| formula | space group | system | method | remark | result |
|---|---|---|---|---|---|
| RuO₄ | I4̄2m | at a pressure of 1.5 GPa | rVV10 | - | lowest optical phonon at the zone centre (negative if imaginary) 117.5 cm⁻¹ |
| Mg2Al2S2Se3 | P-3m1 | -4.5% uniaxial strain along [1-100] | r2SCAN0 | - | calculated smallest direct gap 3.431 eV |
| Pb₃SnS₄ | R3̄m | (0001) plane strained biaxially by -1.2% | DFT-r2SCAN | - | lowest optical phonon at the zone centre (negative if imaginary) -27.56 cm⁻¹ |
| Mg₆SeO₅ | P31m | - | DFT-r2SCAN | - | formation energy -2.61 eV/atom |
| ZrNbSiC | P63mc | - | PBEsol+DMFT | - | largest lasting moment of a d shell in the paramagnet 0.113 μB; largest instantaneous moment of a d shell 1.695 μB; mass enhancement of the quasiparticles 1.052 |
| In₂AlP₂As | Cm | - | DFT-HSE06 | - | calculated smallest direct gap 1.628 eV |
| WV₂ | I4₁/amd | - | PBEsol+SOC | - | calculated band gap 0.00 eV |
| BaCaCuGe | R3m | - | DFT-r2SCAN | - | volume 32.9 Å³/atom |
| 1T-VSe₂ | P3̄m1 | +1% strain applied along the [0001] axis | HSE06+D3(BJ) | - | density of states within about 0.2 eV of the Fermi level 0.203 states/eV per atom; spin polarisation near the Fermi level 75.76 %; largest spin moment on one atom 1.282 μB; energy relative to the unstrained cell 0.352 meV/atom; uniaxial stress, positive in tension 0.516 GPa |
| Zn₆S₂TeSe₃ | P1 | - | DFT-PBEsol | - | lowest optical phonon at the zone centre (negative if imaginary) 54.25 cm⁻¹; mean electronic relative permittivity 7.330; long-wavelength refractive index (mean over directions) 2.707 |
| Sn₂ZrSe₅Te | Cm | - | r2SCAN+rVV10 | - | density of states within about 0.4 eV of the Fermi level 0.179 states/eV per atom |
| BaMgS₂O₈ | R3̄ | - | r2SCAN+D4 | without LO-TO splitting | highest zone-center phonon frequency 1171 cm-1 |